Formula	Symmetry	Case	Theory	Remark	Result
1T-zirconium ditelluride	-	point defect Rh_Zr, 1-in-9 replacement	TASK	-	DOS near E_F (about ±0.4 eV) 0.194 states/eV per atom
monoclinic InGa2AlP4	No. 6	point defect Hg_In, 1-in-4 replacement	DFT-r2SCAN	-	cell length a 6.833 angstrom; unit-cell edge length b 3.915 angstrom; c-axis lattice parameter 6.853 angstrom; mean dopant–neighbour distance over the 4 closest atoms 2.498 angstrom; relative change in volume per atom -0.305 %
HfNbC	Cm	-	PET-OMat-S (machine-learned potential)	doubtful: the cell is unstable against strain in DFT	G_H 65.55 GPa; Young's modulus (Voigt–Reuss–Hill average) 173.5 GPa; Hill-averaged Poisson ratio 0.323; polycrystalline P-wave velocity 4.948 km s⁻¹; transverse wave speed c_T in a polycrystalline solid 2.530 km s⁻¹; elastic Debye temperature θ_D 339.8 K
rhombohedral KRhSe2	No. 166	(11-20) facet, 9.6 Å thin film	DFT-PBEsol	doubtful: the gap is so narrow that the bands may be crossed or inverted	theoretical E_gap 0.09 eV
tetragonal Zr4CoGa	No. 124	(101) facet, 6.2 Å thin film	DFT-HSE06	-	electron work function 3.62 eV
Ca2MgPd3As4	P-4m2	Pt substituting for Pd (4-fold site), 1 in 12	optB88-vdW	doubtful: it includes the strain energy of another functional's geometry	substitution energy 0.10 eV
rhombohedral Ta2W2O11	No. 166	-	rVV10	-	theoretical direct band gap 2.853 eV
monoclinic Nb5TiC6	No. 12	-	PET-OMat-S (machine-learned potential)	-	G_H 160.2 GPa; Young's modulus (Voigt–Reuss–Hill average) 404.1 GPa; Hill-averaged Poisson ratio 0.261; polycrystalline P-wave velocity 8.301 km s⁻¹; transverse wave speed c_T in a polycrystalline solid 4.718 km s⁻¹; elastic Debye temperature θ_D 697.1 K
tetragonal Pt17AuAg9	No. 107	-	HISS	-	DOS near E_F (about ±0.4 eV) 0.572 states/eV per atom
Ni2MnIn	Fm-3m	neutral Mn vacancy, 32-atom cell	DFT-PBEsol	-	DOS near E_F (about ±0.4 eV) 0.689 states/eV per atom; spin polarization near the Fermi level -29.44 %; cell spin magnetic moment 29.71 μ_B; maximum spin magnetic moment on a single atom 3.483 μ_B
tetragonal ZrAu	No. 129	-	r2SCAN+SOC	doubtful: it includes the strain energy of another functional's geometry	ΔH_f -0.63 eV atom⁻¹
tetragonal Sc2AuAg3	No. 99	point defect W_Sc (next to 9 Ag and 1 Au), 1-in-8 replacement	DFT-PBEsol	-	DOS near E_F (about ±0.4 eV) 0.386 states/eV per atom